Calculated properties

Within r²SCAN molecular dynamics, the recoil ejection of HfBr from the surface of hydroxylated monoclinic HfO2(001), with 7.6 bridging OH per nm², then modified (OH replaced by Br: 3.8 per nm²) (kick along the outward normal to the group HfBr as a whole with ligands that it shared with its neighbours, which has 5 Hf-O and 1 Br-Hf bonds to the surface and whose Hf lies 2.60 Å below the highest atom, 1.06 nm² cell at 0 K, one trajectory after a recoil of 11.91 eV, the departing fragment being the kicked atoms with any ligands that hung on them, less any that have broken away) (remark: may be off, as the trajectory didn't conserve energy well) is found to have a kinetic energy of the departing fragment along the normal (at 17.8 fs) of 9.95 eV, a kinetic energy of the departing fragment along the normal (at 37.3 fs) of 7.16 eV, a kinetic energy of the departing fragment along the normal (at 61.3 fs) of 4.74 eV, a kinetic energy of the departing fragment along the normal (at 91.3 fs) of 2.91 eV, a kinetic energy of the departing fragment along the normal (at 130.3 fs) of 1.62 eV and a kinetic energy of the departing fragment along the normal (at 187.3 fs) of 0.80 eV.